With PET-OMat-S (machine-learned potential), we obtain for NbZnLi2O4 (#187) an elastic modulus C44 of 62.17 GPa. With HSE, we obtain for CrNaSe2 (#166) a maximum atom-resolved spin moment of 3.248 μB. As measured, it has an ordered moment of 2.3 μB (for Cr, neutron diffraction).